Simulation summary

Calculations on BaHfNi4Al6 (space group P6/mmm) (+1.2% biaxial strain in the (0001) plane) with SevenNet-0 (machine-learned potential) yield a volume per atom of 16.5 A^3/atom. Calculations on Ru<sub>2</sub>IrNi intermetallic (space group Pmm2) with DFT-PBE yield a ΔH<sub>f</sub> of 0.05 eV per atom.